Compound	Symmetry	Case	Theory	Remark	Surface energy γ [J/m2]
cubic Mg-La compound Mg₃La(110) slab	Fm-3m	7.9 Å thick	r2SCAN	doubtful: it includes the strain energy of another functional's geometry	0.91
β-ZrSi	Cmcm	(110) surface, 10.5 Å film	PBEsol	-	2.63
α-Li₂O(111) slab	-	13.2 Å thick	WC	doubtful: it includes the strain energy of another functional's geometry	0.59
tetragonal AgFeAs (silver iron arsenide)	P4/nmm	(001)-oriented surface, 6.1 Å thick	MACE-MPA-0 (machine-learned potential)	-	0.58
B1 HfN(001) slab	-	18.0 Å thick	MACE-MPA-0 (machine-learned potential)	-	1.38
monoclinic ordered Bi₂S₁.₅Te₁.₅(010) slab	Cm	6.3 Å thick	LDA	doubtful: it includes the strain energy of another functional's geometry	0.69
trigonal Au-Cu compound Au₂Cu(0001) slab	P-3m1	13.2 Å thick	LDA (VWN)	doubtful: it includes the strain energy of another functional's geometry	0.97
trigonal Pb₃GeSn₂(11-20) slab	P3m1	7.1 Å thick	PBE	-	0.25